Computed values

Ba3Fe2SnO9 in P4/mmm, neutral Vac_Ba (site 1 of 2), cell size N_atoms = 30 by r²SCAN-L (remark: doubtful) => spin polarisation near the Fermi level -20.88 %, net spin moment of the cell 14.32 μB
Fe2CoNi3 in Cmmm, (010) surface, 5.2 Å film by hybrid DFT (HSE06) (remark: doubtful) => spin polarisation near the Fermi level -30.50 %
VFe4Al3 in P4/mmm by DFT (r2SCAN) (remark: doubtful: the average over energy may be far from the value at the Fermi level itself, and can even change the other way) => spin polarisation near the Fermi level -60.77 %
VTe5 in Cmcm, sheet, 1 layer by rVV10 (remark: doubtful) => spin polarisation near the Fermi level 38.06 %
MnCoB2 in Pmc21, (010) surface, 4.0 Å slab by DFT (r2SCAN) (remark: doubtful) => spin polarisation near the Fermi level -5.65 %
FeTeSe in P2/m, Cl_Se, substitution level 1/8 by DFT-PBEsol (remark: doubtful: the smearing may have much effect on the result) => spin polarisation near the Fermi level -0.71 %, net spin moment of the cell 0.847 μB, largest spin moment on one atom 0.298 μB
FeRhCoGa in F-43m, (110) surface, 4.1 Å slab by DFT-PBEsol (remark: doubtful) => spin polarisation near the Fermi level -45.01 %
LaVOSe2 in C2/m by DFT (r2SCAN) => spin polarisation near the Fermi level 86.94 %, largest spin moment on one atom 1.940 μB
Mg2WMoO6 in R3, Zn_Mg (site 1 of 2), substitution level 1/8 by DFT (r2SCAN) => spin polarisation near the Fermi level -81.55 %, net spin moment of the cell 8 μB, largest spin moment on one atom 1.735 μB
CrCu8 in I4/mmm, (001) surface, 5.4 Å slab by DFT (r2SCAN) => spin polarisation near the Fermi level 4.17 %, largest spin moment on one atom 3.933 μB
CoAuSn6 in R-3, Fe substituting for Co, 1 in 4 by r²SCAN+rVV10 => spin polarisation near the Fermi level -10.30 %, net spin moment of the cell 2.503 μB, largest spin moment on one atom 2.615 μB
TaNbCo5Ni in P4/mmm, neutral Nb_Co (next to 6 Co, 2 Nb, 2 Ni and 2 Ta), cell size N_atoms = 32 by r²SCAN+rVV10 => spin polarisation near the Fermi level -27.58 %, largest spin moment on one atom 1.125 μB
K2TiSnO6 in P4mm by DFT (r2SCAN) => spin polarisation near the Fermi level -81.08 %, largest spin moment on one atom 0.515 μB
Nb2Cr3Co in R-3m, Fe substituting for Co, 1 in 4 by r²SCAN+rVV10 => spin polarisation near the Fermi level 0.11 %, largest spin moment on one atom 2.513 μB
beta1-trinickel silicide, Na_Si, substitution level 1/8 by r²SCAN-L => spin polarisation near the Fermi level -18.18 %, largest spin moment on one atom 0.142 μB
Ca6VO8 in Fm-3m by DFT-PBEsol => spin polarisation near the Fermi level 98.74 %, largest spin moment on one atom 0.834 μB
K2RuBr6 in Fm-3m, Se substituting for Br, 1 in 24 by DFT (r2SCAN) (remark: doubtful) => spin polarisation near the Fermi level -69.84 %, net spin moment of the cell 5 μB
BaLaFeNbO6 in I-4, S substituting for O (6-fold site), 1 in 24 by DFT (r2SCAN) => spin polarisation near the Fermi level -99.51 %, net spin moment of the cell 16 μB
Co5Cu in P-6m2, (11-20) surface, 3.7 Å film by DFT (r2SCAN) (remark: doubtful) => spin polarisation near the Fermi level -73.19 %
CaNiO3 in I4/mcm, (100) surface, 10.1 Å film by vdW-DF2 => spin polarisation near the Fermi level -42.86 %, largest spin moment on one atom 0.300 μB
PrAlGe in I41md, (110) surface, 4.4 Å slab by DFT-PBEsol => spin polarisation near the Fermi level 77.02 %, largest spin moment on one atom 2.179 μB
TiAg2Al in P4/mmm, (110) surface, 4.2 Å slab by DFT-PBEsol (remark: doubtful) => spin polarisation near the Fermi level 0.56 %
LiCeCu2P2, (11-20) film, about 8 Å thick by DFT-PBEsol => spin polarisation near the Fermi level 85.15 %, largest spin moment on one atom 0.880 μB
TbAl2 in Fd-3m by DFT-PBEsol => spin polarisation near the Fermi level -78.19 %, largest spin moment on one atom 6.033 μB